Simulation summary

| formula | system | method | remark | result |
|---|---|---|---|---|
| O-precovered Ru(0001) (θ = 0.25 ML, hcp hollows, 2×2 structure) | reaction Ru(EtCp)2 → C14H17Ru* + H* (by C-H scission, with the H going to the surface's O; Ru(EtCp)2 = bis(ethylcyclopentadienyl)ruthenium) at a full inhibitor layer of butanethiol (bound by BuSH → C4H9S* + ½ H2; 5.7 per nm²), 1.76 nm² periodic slab model | optB88-vdW//r2SCAN+rVV10 | not checked against measurements; from a constrained structure, not a true saddle; the inhibitors move aside, over an unknown barrier | transition-state energy (relative to the separated reactants) 4.45 eV; activation barrier (from the adsorbed state) 5.11 eV; shift of the transition-state energy by the inhibitor (inhibited less uninhibited surface, each at its best site) 5.17 eV |
| bare W(110) surface | reaction MoO2Cl2 → MoO2Cl2* (between the inhibitors) at a full inhibitor layer of butanethiol (bound by BuSH → C4H9S* + ½ H2; 6.1 per nm²), less one molecule per cell,, 1.48 nm² periodic slab model | rev-vdW-DF2//r2SCAN+rVV10 | not checked against measurements; the inhibitors move aside, over an unknown barrier; the reference layer relaxed to a lower form; the top may be a constrained point on the way into the layer | transition-state energy (relative to the separated reactants) -0.52 eV |
| a-HfO₂ (6.7 OH/nm²) | reaction [C2H5O]* + Hf(NEtMe)4 → NEtMe* + [C2H5O]Hf(NEtMe)3 (Hf(NEtMe)4 = tetrakis(ethylmethylamido)hafnium) at a full inhibitor layer of ethanol (bound by EtOH + OH* → C2H5O* + H2O; 5.9 per nm²), 1.19 nm² periodic slab model | ωB97M-V//r2SCAN+rVV10 | not checked against measurements; from a constrained structure, not a true saddle; one patch of a glass that a learned potential made | transition-state energy (relative to the separated reactants) 1.58 eV |
| bare Mo(110) surface | reaction CoCp2 → C10H9Co* + H* (by C-H scission; CoCp2 = bis(cyclopentadienyl)cobalt), 1.12 nm² periodic slab model | optB88-vdW//r2SCAN+rVV10 | r2SCAN+rVV10 missed its lab check on barriers; crowded by its periodic images | transition-state energy (relative to the separated reactants) -3.48 eV |
| bare Cu(111) surface | reaction [C4H9S]* + CoCp(CO)2 → [C4H9S]Co(C5H5)(CO)* + CO (CoCp(CO)2 = dicarbonyl(cyclopentadienyl)cobalt) at a full inhibitor layer of butanethiol (bound by BuSH → C4H9S* + ½ H2; 6.1 per nm²), less one molecule per cell,, 1.48 nm² periodic slab model | rev-vdW-DF2//r2SCAN+rVV10 | not checked against measurements; the top may be a constrained point on the way into the layer | transition-state energy (relative to the separated reactants) 1.83 eV; activation barrier (from the adsorbed state) 2.24 eV |
| bare TiN(100) surface | reaction [C6H6N]* + Ru(cymene)(chd) → [C6H6N]Ru(cymene)* + chd (Ru(cymene)(chd) = (1,3-cyclohexadiene)(p-cymene)ruthenium) at a full inhibitor layer of aniline (bound by aniline → C6H6N* + ½ H2; 4.5 per nm²), less one molecule per cell,, 1.78 nm² periodic slab model | optB88-vdW//r2SCAN+rVV10 | not checked against measurements; a spectator ligand has slipped on or left its metal; an unconfirmed saddle | transition-state energy (relative to the separated reactants) 1.48 eV |
| a-SiO₂ (4.1 OH/nm²) | reaction O-H* + RuCpEt(CO)2 → O-Ru(C5H5)(CO)2* + C2H6 (RuCpEt(CO)2 = dicarbonyl(cyclopentadienyl)(ethyl)ruthenium) at a full inhibitor layer of bis(dimethylamino)dimethylsilane (bound by SiMe2(NMe2)2 + H* → SiC4H12N* + C2H7N; 2.1 per nm²), less one molecule per cell,, 1.45 nm² periodic slab model | optB88-vdW//r2SCAN+rVV10 | not checked against measurements; one patch of a glass that a learned potential made; the reference layer relaxed to a lower form; the slab has a lower form | transition-state energy (relative to the separated reactants) 0.85 eV; activation barrier (from the adsorbed state) 1.87 eV; shift of the transition-state energy by the inhibitor (inhibited less uninhibited surface, each at its best site) 1.01 eV; reaction energy (from the separated reactants to the adsorbed products) -0.93 eV; reaction energy (from the separated reactants to the separated products) -0.55 eV |
| pristine amorphous Al₂O₃ | reaction Ru(tmm)(CO)3 → Ru(tmm)(CO)2* + CO (Ru(tmm)(CO)3 = tricarbonyl(trimethylenemethane)ruthenium) at a full inhibitor layer of (dimethylamino)trimethylsilane (bound by SiMe3(NMe2) → SiC4H12N* + CH3*; 0.9 per nm²), 1.11 nm² periodic slab model | ωB97M-V//r2SCAN+rVV10 | not checked against measurements; an unconfirmed saddle; one patch of a glass that a learned potential made | transition-state energy (relative to the separated reactants) 0.48 eV; activation barrier (from the adsorbed state) 1.44 eV; shift of the transition-state energy by the inhibitor (inhibited less uninhibited surface, each at its best site) 0.64 eV |
| wurtzite CoO(0001) with 5.7 bridging OH per nm² (a model of native cobalt oxide) | reaction Ru(EtCp)2 → C14H17Ru* + H* (by C-H scission, and then H2O leaves to the gas; Ru(EtCp)2 = bis(ethylcyclopentadienyl)ruthenium) at a full inhibitor layer of (dimethylamino)trimethylsilane (bound by SiMe3(NMe2) + H* → SiC3H9* + C2H7N; 2.8 per nm²), 1.40 nm² periodic slab model | HSE06-D3(BJ)//r2SCAN+rVV10 | not checked against measurements; from a constrained structure, not a true saddle; the highest top is that of the by-product's leaving; the true top may be higher | transition-state energy (relative to the separated reactants) 2.46 eV; activation barrier (from the adsorbed state) 3.11 eV; energy of an earlier top, at which the bonds change (relative to the separated reactants) 1.92 eV |
| hydroxylated rutile-type SnO₂(110) with 4.7 μ1-OH and 4.7 μ2-OH per nm² | reaction O-H* + Ru(tmm)(CO)3 → O-Ru(CO)3(tmm·H)* (Ru(tmm)(CO)3 = tricarbonyl(trimethylenemethane)ruthenium) at a full inhibitor layer of (dimethylamino)trimethylsilane (bound by SiMe3(NMe2) + H* → SiC3H9* + C2H7N; 2.3 per nm²), 1.29 nm² periodic slab model | r2SCAN+rVV10 | not checked against measurements; from a constrained structure, not a true saddle; other bonds change too; sensitive to the slab's thickness | transition-state energy (relative to the separated reactants) 2.99 eV; activation barrier (from the adsorbed state) 3.39 eV; shift of the transition-state energy by the inhibitor (inhibited less uninhibited surface, each at its best site) 2.33 eV |
| germanium (100) surface, 2×1 dimer reconstruction, with one hydrogen atom on each dimer atom | reaction Ge-H* + MoCl5 → Ge-MoCl4* + HCl, 1.28 nm² periodic slab model | HSE06-D3(BJ)//r2SCAN+rVV10 | r2SCAN+rVV10 missed its lab check on barriers | transition-state energy (relative to the separated reactants) -0.62 eV |
| bare TaN(100) (cubic, distorted) | reaction Ta(NMe2)5 → Ta(NMe2)4* + NMe2* (Ta(NMe2)5 = pentakis(dimethylamido)tantalum) at a full inhibitor layer of bis(dimethylamino)dimethylsilane (bound by SiMe2(NMe2)2 → SiC4H12N* + C2H6N*; 1.3 per nm²), 1.54 nm² periodic slab model | optB88-vdW//r2SCAN+rVV10 | not checked against measurements; from a constrained structure, not a true saddle; its electronic state is in doubt; the ideal slab's distortion is peculiar to this cell | transition-state energy (relative to the separated reactants) 0.48 eV; activation barrier (from the adsorbed state) 1.57 eV; shift of the transition-state energy by the inhibitor (inhibited less uninhibited surface, each at its best site) 2.82 eV |